We ran DFT (PBEsol) on a neutral In vacancy (next to 2 As, 1 P and 1 Sb) in In5P3AsSb (Cm) (30-atom cell) (remark: doubtful) and found that its total magnetic moment per cell is 0.000 Bohr magnetons and its largest local magnetic moment (spin contribution) is 0.000 Bohr magnetons. We ran HSE06 hybrid DFT on Cd on the Mg site (Cd_Mg) (next to 10 Al and 2 Mg) in Al₁₃Mg₃ (Amm2, no. 38) (1 out of 6) and found that its electronic DOS in a window of about ±0.4 eV centered on the Fermi energy is 0.310 states/eV per atom. When a neutral vacancy on the Zr sublattice (V_Zr) (site 3 of 4) in Zr₄Hf₄CN₇ (Cm, no. 8) (48-atom supercell, referenced to the pure elements) is calculated with DFT (PBEsol), the E_f is 3.28 eV. We ran PET-MAD-S 1.6 (machine-learned potential) on Sb on the Te site (Sb_Te) (site 3 of 4) in Mo₃TiTe₈ (Pmm2, no. 25) (1 out of 16) (remark: doubtful: it includes the strain energy of another functional's geometry) and found that its substitutional energy is 1.23 eV. When FeCo4Ni4 (I4/mmm) is calculated with DFT (PBEsol), the formation energy per atom is -0.01 eV/atom. We ran SCAN on the (001) surface of AgPbAsS3 (P21/c) (10.9 Å film) and found that its calculated bandgap energy is 1.84 eV. We ran sX-LDA on Cu₂BeBr₄(100) surface (I4̄2m, no. 121) (11.2-Å-thick slab) and found that its calculated bandgap energy is 4.31 eV. When ZrMoN2 (Pnma) is calculated with PET-MAD-S 1.6 (machine-learned potential), the formation energy per atom is -1.32 eV/atom. When vanadium on the Ga site in GaN (1 out of 24) is calculated with DFT (PBEsol), the total magnetic moment per cell is 1.926 Bohr magnetons. When ZnCd₄S₅(112̄0) surface (R3m, no. 160) (4.0-Å-thick slab) is calculated with DFT (PBEsol), the calculated minimum direct band gap is 2.181 eV. When a neutral Ge antisite on the Sn site (Ge_Sn) (site 5 of 6) in Sn₃GeSi (Cm, no. 8) (30-atom host supercell) is calculated with DFT (PBEsol), the calculated gap between the highest occupied and lowest unoccupied levels is 0.000 eV. When Ag on the Y site (Ag_Y) in beta-Y₂Si₂O₇ (C2/m, no. 12) (1 out of 6) is calculated with HSE06 hybrid DFT, the calculated widest DOS gap near the Fermi level E_F is 4.280 eV, the calculated gap between the highest occupied and lowest unoccupied levels is 2.042 eV, the total magnetic moment per cell is 2 Bohr magnetons and the largest local magnetic moment (spin contribution) is 0.855 Bohr magnetons.